Within transition-state theory on optB88-vdW//r2SCAN+rVV10, MoO2Cl2 adsorbed on a full inhibitor layer of 1,3-diisopropylimidazol-2-ylidene (bound by IiPr + H* → C9H17N2*; 0.7 per nm²) on non-crystalline SiO$_{2}$ with 4.1 surface OH groups per square nanometer (surface cell area 1.45 nm²) (remark: not checked against measurements; one patch of a glass that a learned potential made; the slab has a lower form; with estimated vibrations) is found to have an Arrhenius activation energy for molecular desorption (400 °C) of 1.37 eV, a 250 °C rate constant for desorption as the intact molecule, as log10(k/s⁻¹) of 4.1, a 400 °C rate constant for desorption as the intact molecule, as log10(k/s⁻¹) of 7.1 and a 550 °C rate constant for desorption as the intact molecule, as log10(k/s⁻¹) of 8.9.

Within transition-state theory on rev-vdW-DF2//r2SCAN+rVV10, Si2Cl6 adsorbed on a full inhibitor layer of aniline (bound by aniline → C6H6N* + ½ H2; 2.0 per nm²) on W (110), bare (surface cell area 1.48 nm²) (remark: not checked against measurements; with estimated vibrations) is found to have an Arrhenius activation energy for molecular desorption (400 °C) of 2.09 eV, a 250 °C rate constant for desorption as the intact molecule, as log10(k/s⁻¹) of -2.5, a 400 °C rate constant for desorption as the intact molecule, as log10(k/s⁻¹) of 2.0 and a 550 °C rate constant for desorption as the intact molecule, as log10(k/s⁻¹) of 4.8.

Within transition-state theory on rev-vdW-DF2//r2SCAN+rVV10, bis(cyclopentadienyl)ruthenium adsorbed on a full inhibitor layer of acetic acid (bound by AcOH + NH2* → C2H3O2* + NH3; 4.3 per nm²) on amorphous Si$_{3}$N$_{4}$ film surface with NH$_{2}$ and NH site densities of 4.3 and 4.3 nm⁻², respectively (surface cell area 1.16 nm²) (remark: not checked against measurements; one patch of a glass that a learned potential made; the slab has a lower form; with estimated vibrations) is found to have an Arrhenius activation energy for molecular desorption (250 °C) of 0.56 eV, a 150 °C rate constant for desorption as the intact molecule, as log10(k/s⁻¹) of 9.6, a 250 °C rate constant for desorption as the intact molecule, as log10(k/s⁻¹) of 10.9 and a 350 °C rate constant for desorption as the intact molecule, as log10(k/s⁻¹) of 11.8.

(cyclopentadienyl)tris(dimethylamido)hafnium adsorbed on a full inhibitor layer of methanethiol (bound by MeSH + OH* → CH3S* + H2O; 3.3 per nm²), less one molecule per cell, on non-crystalline HfO$_{2}$ with 6.7 surface OH groups per square nanometer (surface cell area 1.19 nm²) was studied in transition-state theory on r2SCAN+rVV10 (remark: not checked against measurements; one patch of a glass that a learned potential made; with estimated vibrations), where its Arrhenius activation energy for molecular desorption (250 °C) equals 1.12 eV, its log10 of the pre-exponential for desorption of the adsorbed molecule without reaction, in s⁻¹, at 250 °C equals 19.1, its 150 °C rate constant for desorption as the intact molecule, as log10(k/s⁻¹) equals 5.7, its 250 °C rate constant for desorption as the intact molecule, as log10(k/s⁻¹) equals 8.3 and its 350 °C rate constant for desorption as the intact molecule, as log10(k/s⁻¹) equals 10.0.